Simulation summary

SrB2O3(OH)2 (Cm); r²SCAN+rVV10; density ρ: 3.21 g/cm^3; energy relative to the most stable decomposition products: 44 meV per atom; atomisation energy per atom: 5.73 eV atom⁻¹
C15 CaNi2(311) slab; r²SCAN; workfunction: 3.16 eV
NiO (P63/mmc); r²SCAN+rVV10; maximum magnetic moment on an individual atom: 1.55 μB; net magnetization: 0.00 T; magnetic energy difference ΔE = E_other − E_FM (lowest-energy other order): -137 meV per magnetic atom [experiment: NiO (rock salt, Fm-3m): ordered moment 2 μB (for Ni)]
Co2Rh4Be3Al2 (I4mm); r²SCAN; volume per atom: 11.4 Å3/atom
K4Ti5(CN2)10 (C2/m), u: 5.0, double counting: fixed, bands: r2scan, kelvin: 600; r²SCAN+DMFT at 600 K with U = 5 eV and a fixed double counting; relative DMFT spectral weight of the magnetic ions at the poorer gap edge (taken as 0 for no gap or a gap set by a wide band): 0.00 %
KAlBi (P4/nmm); r²SCAN; formation energy per atom: -0.21 eV atom⁻¹
antiperovskite Er3InC (Pm-3m); r²SCAN; density ρ: 9.20 g/cm^3; energy relative to the most stable decomposition products: -163 meV per atom; D(E_F): 0.07 per eV per atom
OsSb2O6 (C2/c); r²SCAN; compression modulus: 99 GPa
Th4NiC2N2 (I4/mmm); r²SCAN; shear elastic modulus: 68 GPa; elastic modulus: 178 GPa
LuCo (I41/amd); r²SCAN; maximum magnetic moment on an individual atom: 1.31 μB; net magnetization: 0.00 T; abs(P(E_F)): 0.00 %; magnetic energy difference ΔE = E_other − E_FM (lowest-energy other order): -65 meV per magnetic atom
SrFe5P3(021) slab (Cmcm); r²SCAN; specific surface energy: 1.44 J m⁻²
HfMoFeCo3Al2 (Pmm2); r²SCAN; magnetic moment: 0.00 μB/atom
AgInS2 (R-3m); HSEsol; magnetic moment: 0.00 μB/atom
V5Mn4C2 (I4/mmm); r²SCAN; formation energy per atom: -0.34 eV atom⁻¹
Mo9Ge (P21/c); r²SCAN; magnetic moment: 0.00 μB/atom
BiThPaO6(013) slab (Imm2); r²SCAN; specific surface energy: 0.86 J m⁻²
SiAsS (P-1); r²SCAN+rVV10; compression modulus: 24 GPa
YBiFeMoO7 (Cc), (22-1) surface; r²SCAN+rVV10; specific surface energy: 1.00 J m⁻²
TiPdSb (F-43m); r²SCAN+rVV10; density ρ: 7.68 g/cm^3; energy relative to the most stable decomposition products: 82 meV per atom; atomisation energy per atom: 4.61 eV atom⁻¹; D(E_F): 0.75 per eV per atom
Y2PtO5 (P42/m); r²SCAN; formation energy per atom: -2.65 eV atom⁻¹
Co2Ru5 (Cmc21); r²SCAN; density ρ: 11.54 g/cm^3; energy relative to the most stable decomposition products: 35 meV per atom; atomisation energy per atom: 5.81 eV atom⁻¹; D(E_F): 0.83 per eV per atom
Na2HfGeO5 (P21/c), no spin; r²SCAN; density ρ: 5.33 g/cm^3; atomisation energy per atom: 5.52 eV atom⁻¹
Cu4MoO5 (C2/m); r²SCAN; calculated direct band gap: 0.70 eV
ScW (Cmmm); r²SCAN; density ρ: 10.45 g/cm^3; energy relative to the most stable decomposition products: 349 meV per atom; atomisation energy per atom: 5.65 eV atom⁻¹; D(E_F): 1.18 per eV per atom